Calculated properties

compound, space group, system, functional, remark, result, experimental value
NiAu3O6, "R-3m, no. 166", -, r2SCAN+U, -, enthalpy of formation -0.38 eV/atom, -
Sc2Zr2O, "Fd-3m, no. 227", -, r2SCAN+rVV10, -, shear elastic modulus 36 GPa; modulus of elasticity in tension 97 GPa, -
Hf5Ir3B, "P6_3/mcm, no. 193", -, GGA-PBEsol, -, enthalpy of formation -0.71 eV/atom, -
Zn2SnP2Te, "I-4m2, no. 119", -, r²SCAN, -, ρ 4.98 g/cm3; signed distance to the hull of all other phases (positive above) 17 meV atom⁻¹; cohesive energy Ec 2.90 eV/atom, -
Hf2Ti3RhSb3, "P6_3/mcm, no. 193", -, GGA-PBEsol, -, shear elastic modulus 44 GPa; modulus of elasticity in tension 119 GPa, -
LiInP, "P6_3/mmc, no. 194", -, ensemble Monte Carlo (on r2SCAN's valleys corrected by HSE06), with couplings borrowed from higher states, relative decrease in electron velocity between the peak-velocity field and twice that field 1 %; peak electron drift velocity 0.56 10⁷ cm/s; field strength at which the electron drift velocity rises to 90% of its maximum 53 kV/cm; electron drift mobility in the field direction from Monte Carlo simulation 240 cm²/Vs; electron ⟨E⟩ at 100 kV/cm 0.090 eV; average electron velocity over the first 50 nm at 100 kV/cm 0.53 10⁷ cm/s, -
Bi2NiO6, "Pbcn, no. 60", -, r²SCAN, -, incompressibility 151 GPa, -
calcium selenide (CaSe), "P6_3/mmc, no. 194", -, r²SCAN, -, shear elastic modulus 34 GPa; modulus of elasticity in tension 83 GPa, -
Hf2NiPdGe2, "P-4m2, no. 115", -, r²SCAN, -, incompressibility 152 GPa, -
yttrium scandate (YScO3), "P6_3cm, no. 185", -, r²SCAN, -, ρ 4.52 g/cm3; signed distance to the hull of all other phases (positive above) 24 meV atom⁻¹; cohesive energy Ec 7.18 eV/atom, "YScO3 (perovskite, Pnma): density = 4.931 g/cm³ (from unit-cell volume)"
Ag2BiNi2V3O12, "I4_1/acd, no. 142", -, r2SCAN+U, -, ρ 6.06 g/cm3; signed distance to the hull of all other phases (positive above) 22 meV atom⁻¹, -
NaCaTi2W2FeCo3As6, "Pm, no. 6", -, r²SCAN, -, shear elastic modulus 59 GPa; modulus of elasticity in tension 150 GPa, -
Ti6Fe6H, P4/mmm, -, r²SCAN, -, incompressibility 114 GPa, -
nickel dioxide (NiO2), "Fd-3m, no. 227", temperature: 300, r2SCAN+U, -, c-axis lattice thermal conductivity at 300 K from the Boltzmann transport equation with r2SCAN+U 95.99 W/m·K; gain in phonon thermal conductivity at 300 K with a single isotope per element (r2SCAN with a Hubbard U) 11.1 %, -
Ti16O31, Cm, -, r2SCAN+U, -, V/N 10.8 A^3/atom, -
LiCl, F-43m, -, HSE, -, calculated minimum direct energy gap 7.38 eV, "LiCl (rock-salt, Fm-3m): band gap = 9.5 eV (approximate)"
PbPtSe3, "R-3, no. 148", -, r2SCAN+rVV10, -, net magnetization 0.00 μB per atom, -
(NOF2)(BF4), "P1, no. 1", -, r2SCAN+rVV10, -, ρ 2.60 g/cm3; signed distance to the hull of all other phases (positive above) 59 meV atom⁻¹; cohesive energy Ec 3.81 eV/atom, -
tin thiohypodiphosphate (Sn2P2S6), "R-3, no. 148", -, HSE06+D3, -, calculated minimum direct energy gap 2.26 eV; ρ 3.56 g/cm3; signed distance to the hull of all other phases (positive above) 74 meV atom⁻¹, "Sn2P2S6 (monoclinic, Pc): density = 3.574 g/cm³ (single crystal, calculated from X-ray cell)"
Cu3Fe4AuO8, "R-3m, no. 166", -, r2SCAN+U, -, incompressibility 161 GPa, -
Co3Ga3O8, "R-3m, no. 166", -, r²SCAN, -, calculated bandgap 1.15 eV, -
La2ZrTiO4N2, "P2_1, no. 4", -, r²SCAN, -, ρ 6.37 g/cm3; signed distance to the hull of all other phases (positive above) 30 meV atom⁻¹; cohesive energy Ec 6.92 eV/atom, -
lanthanum beryllate (La2Be2O5), "C2/c, no. 15", (101)-oriented surface, r²SCAN, -, surface formation energy 1.28 J/m2, -
half-Heusler TaFeSb, -, "temperature: 900, bands: hse06, carriers: holes, doping: 19", strained cells' stresses (r2SCAN), -, input longitudinal modulus for the AMSET calculation 322 GPa, -
Sr3Al2Si3O12, "Ia-3d, no. 230", -, r²SCAN, -, incompressibility 163 GPa, -
ZnFeO2, P-4m2, -, r2SCAN+U, -, net magnetization 0.00 μB per atom, -
WMn2, P63/mmc, -, r²SCAN, -, maximum atomic magnetic moment μ_max 2.66 μ_B; magnetization 0.00 T; absolute spin polarisation at the Fermi level 0.00 %, -
Cs3Bi2V3O12, "R-3c, no. 167", -, r²SCAN, -, V/N 20.9 A^3/atom, -
La5Si3O13, "P6_3/m, no. 176", -, r²SCAN, -, calculated bandgap 0.15 eV, -
ZnAl2GeN4, I-42m, temperature: 300, r²SCAN, -, lattice thermal conductivity along [001] at 300 K obtained by solving the BTE with r2SCAN force constants 73.56 W/m·K, -
OF2, Imm2, (112) surface, r2SCAN+rVV10, -, surface formation energy 0.10 J/m2, -
Ba2Pt2PbGe, P21, -, r²SCAN, -, ρ 9.00 g/cm3; signed distance to the hull of all other phases (positive above) 2 meV atom⁻¹; cohesive energy Ec 4.59 eV/atom; electronic DOS g(EF) 0.208 per eV per atom, -